DFT results

crystal  case  functional  remark  Maxwellian electron-impact ionization rate coefficient at Te = 2 eV [m³/s]  Maxwellian electron-impact ionization rate coefficient at Te = 3 eV [m³/s]  Maxwellian electron-impact ionization rate coefficient at Te = 5 eV [m³/s]  Maxwellian electron-impact ionization rate coefficient at Te = 10 eV [m³/s]
gaseous SiMeBr2  name: dibromo(methyl)silicon  binary-encounter-Bethe (BEB) theory on Hartree-Fock orbitals with an ωB97M-V threshold  not checked against measurements  5e-16  3.7e-15  2.2e-14  1.1e-13